Simulation summary

orthorhombic Ir11 Nb4 Ta1 (Ama2), distant dopant pair / mBEEF (remark: doubtful: it includes the strain energy of another functional's geometry) / defect pairing energy (negative when pairing is favourable) 0.010 eV
monoclinic Co1 Mg4 (C2/c), (001) surface plane, 15.6 Å thick film / r2SCAN / density of states N(E) averaged over approximately E_F ± 0.2 eV 0.454 states/eV per atom / spin polarisation near the Fermi level -19.06 % / maximum site-projected spin moment 1.395 μB
Sc2Hf3NbN6 (C2/m), neutral N vacancy (site 1 of 2), 36-atom cell / vdW-DF2 / density of states N(E) averaged over approximately E_F ± 0.4 eV 0.279 states/eV per atom
tetragonal ScNi2B2C (scandium nickel borocarbide) (I4/mmm), (100) surface plane, 6.7 Å thick film / PBEsol / surface energy σ 2.6 J m-2